First-principles data

compound, symmetry, case, functional, mean outward shift of the defect site's first shell of neighbours [Å], largest shift of a host atom [Å]
WPt₅, "Cmmm, orthorhombic", "neutral V_W defect, 36-atom cell", r2SCAN, -0.004, 0.083
TiNb₅Mo₆, "Immm, orthorhombic", "neutral V_Mo defect (next to 7 Nb and 1 Ti), 24-atom cell", r2SCAN, -0.034, 0.054